DFT results

Q: What does r²SCAN give for CuAsO3 in C2/m?
A: The net magnetization is 0.00 μB/atom.

Task: estimate the r²SCAN result for the strontium hafnate(001) surface in Pnma.
Answer: γ_surf 1.43 J m⁻²

Q: What does r²SCAN give for Mn2AlGe2 in Cmce?
A: The heat of formation is -0.10 eV/atom.

Task: estimate the r²SCAN result for PdFe5 in P-3m1.
Answer: maximum local magnetic moment 3.06 Bohr magnetons, saturation magnetic polarisation Js 2.27 T, magnitude of the spin polarization at the Fermi level 33 % and ferromagnetic stabilization energy relative to the lowest competing magnetic order 102 meV per magnetic atom

Task: estimate the r2SCAN+rVV10 result for Bi4Pd3Rh2 in C2/m.
Answer: heat of formation -0.16 eV/atom

Task: estimate the r²SCAN result for ZrInTbS5 in Pnma.
Answer: ρ 4.88 g/cm³ and energy relative to competing phases 70 meV per atom

Task: estimate the r²SCAN result for Sn4CrTi2 in Cmce.
Answer: ρ 7.00 g/cm³, energy relative to competing phases 64 meV per atom, crystal binding energy relative to isolated atoms 3.85 eV/atom and density of states at the Fermi energy 0.40 per eV per atom

Q: What does r²SCAN give for Hf5Fe2Cu in P4mm?
A: The ρ is 12.71 g/cm³, the energy relative to competing phases is 49 meV per atom, the crystal binding energy relative to isolated atoms is 5.73 eV/atom and the density of states at the Fermi energy is 0.54 per eV per atom.

Task: estimate the r²SCAN result for FeTi6C7 in R-3.
Answer: ρ 5.13 g/cm³, energy relative to competing phases 136 meV per atom, crystal binding energy relative to isolated atoms 6.85 eV/atom and density of states at the Fermi energy 0.22 per eV per atom

Q: What does r2SCAN+rVV10 give for RhAl2Se5 in R-3m?
A: The heat of formation is -0.64 eV/atom.

Q: What does r²SCAN give for Fe4Be21B3 in R-3m (remark: the magnetic order is undecided)?
A: The net magnetization is 0.06 μB/atom.

Task: estimate the r²SCAN result for IrBa2HO3 in Immm.
Answer: net magnetization 0.00 μB/atom